Computed values

- SnSSe, freestanding sheet, biaxial in-plane strain ε = +4.8%: SCAN (remark: doubtful) electron affinity 5.31 eV
- TaMoS4, freestanding sheet: DFT-PBE mean distance to the nearest neighbour 2.436 Å, height between the outermost atoms 3.123 Å, lattice constant a 3.275 Å, lattice constant b 5.684 Å, mean distance from the S site to its 3 nearest neighbours 2.447 Å
- Mn5Si3 (No. 193), ε_[11-20] = +2%, uniaxial: DFT-PBEsol lattice constant c 4.522 Å, density 6.721 g/cm³, mean distance to the nearest neighbour 2.288 Å, shortest distance from Si to its first shell of neighbours 2.282 Å, longest distance from Si to its first shell of neighbours 2.703 Å, mean transverse strain -0.489 % [observed: unstrained Mn5Si3 (Mn5Si3 type, P63/mcm): a = 6.91, c = 4.814 Å; unstrained Mn5Si3 (P63/mcm): density = 6.02 g/cm³ (X-ray)]
- Ta2W2CN3 (No. 8), at the lattice parameters of Ta2Nb2CN3: DFT (LDA) calculated band gap 0.00 eV
- KLaNb2O6 (P4/mmm), -0.5% biaxial strain in the (100) plane: DFT-PBE density of states within about 0.2 eV of the Fermi level 0.285 states/eV per atom, energy relative to the unstrained cell 0.896 meV/atom, mean in-plane stress, positive in tension -1.990 GPa
- ZrWC (No. 132): DFT-PBEsol volume 13.1 Å³/atom
- hexagonal NiTe: DFT-PBEsol (remark: without LO-TO splitting) highest zone-center phonon 215 cm-1
- AlZr2NbO8 (No. 82), ε_[001] = -1%, uniaxial: DFT-PBEsol energy relative to the unstrained cell 1.095 meV/atom, uniaxial stress, positive in tension -3.017 GPa